Calculated properties

As measured, B2O3 (amorphous) has a bulk modulus of 13 GPa (adiabatic). Calculations on boron trioxide (space group Cc) with r2SCAN meta-GGA yield a bulk modulus K of 189 GPa.
With r2SCAN+D4, we obtain for Li2AuBi (space group Pnma) a magnetization M of 0.0 μ_B/atom.
Calculations on Sr₃Au₂O₄ (space group P4/nmm) with r2SCAN meta-GGA yield a cell volume per atom of 20 Å³ per atom.
Calculations on Ga₃N₂ (space group P3m1) with r2SCAN meta-GGA yield a D_calc of 6.10 g/cc, a ΔE vs. competing phases of 86 meV atom⁻¹, a cohesive energy E_c of 4.06 eV atom⁻¹ and a D(E_F) of 0.05 per eV per atom.
With r2SCAN meta-GGA, we obtain for FeRu₅Al₄ (space group P4/mmm) an E_f of -0.6 eV atom⁻¹.
With r2SCAN meta-GGA, we obtain for the (110) surface of TiGe2O6 (space group C2/c) a valence band maximum below the vacuum level of 7.9 eV.
With r2SCAN meta-GGA, we obtain for BaGe₂O₄ (space group Pnma) an E_f of -2.1 eV atom⁻¹.
With r2SCAN meta-GGA, we obtain for Ca₃ZrO₅ (space group P-1) a magnetization M of 0.0 μ_B/atom.
Calculations on CoTiN (space group P4/nmm) with DFT (PBEsol) (remark: the magnetic order is undecided) yield a largest site-resolved magnetic moment of 1.56 Bohr magnetons, a magnetization of 0.61 T, an unsigned degree of spin polarisation at E_F of 14 % and an energy of the lowest non-ferromagnetic order relative to the ferromagnetic state of 2 meV per magnetic atom.
With r2SCAN meta-GGA, we obtain for Mg3SbN (space group P-3m1) a modulus of rigidity of 51 GPa and a Young's modulus E of 125 GPa.
Calculations on Al₃O₄(OH) (space group Cc) with HSE06 hybrid DFT yield a calculated band gap of 8.0 eV.
With r2SCAN meta-GGA, we obtain for TlAsO₃ (space group R-3) a magnetization M of 0.0 μ_B/atom.
Calculations on CaVHSiO₄ (space group C2/c) with r2SCAN+U yield a modulus of rigidity of 66 GPa and a Young's modulus E of 167 GPa.
Calculations on La₂AlCr₂N₅ (space group P-1) with r2SCAN meta-GGA yield a D_calc of 6.14 g/cc, a ΔE vs. competing phases of 118 meV atom⁻¹ and a cohesive energy E_c of 5.41 eV atom⁻¹.
With r2SCAN meta-GGA, we obtain for NbGe₆ (space group P2₁/c) an E_f of -0.1 eV atom⁻¹.
Calculations on Ni3AgAs3 (space group P63/m) with r2SCAN+rVV10 yield a magnetization M of 0.0 μ_B/atom.
With r2SCAN+rVV10, we obtain for Mn₃Te₂Cl₄ (space group Pnnm) a D_calc of 4.28 g/cc, a ΔE vs. competing phases of 100 meV atom⁻¹ and a cohesive energy E_c of 3.44 eV atom⁻¹.
Calculations on RhSCl (space group F-43m) with r2SCAN meta-GGA yield a modulus of rigidity of 19 GPa and a Young's modulus E of 50 GPa.
Calculations on Cs₄Cu₄MgCoScF₂₄ (space group P2/m) with r2SCAN+U yield a modulus of rigidity of 21 GPa and a Young's modulus E of 55 GPa.
Calculations on V₂MoO₈ (space group C2/m) with r2SCAN meta-GGA yield an E_f of -2.3 eV atom⁻¹.
With r2SCAN meta-GGA, we obtain for ordered Hg₀.₆Cd₀.₄Te (space group P3₂21) a cell volume per atom of 32 Å³ per atom.
Calculations on the (11-21) surface of V9In2Bi (space group P-3c1) with r2SCAN meta-GGA yield an E_surf of 1.9 J m⁻².
With r2SCAN meta-GGA, we obtain for Mo₂Re₂H₃ (space group P3m1) a D_calc of 13.82 g/cc, a ΔE vs. competing phases of 96 meV atom⁻¹, a cohesive energy E_c of 4.68 eV atom⁻¹ and a D(E_F) of 0.41 per eV per atom.
With r2SCAN meta-GGA, we obtain for Be₃B₆C₂ (space group R-3c) a cell volume per atom of 8 Å³ per atom.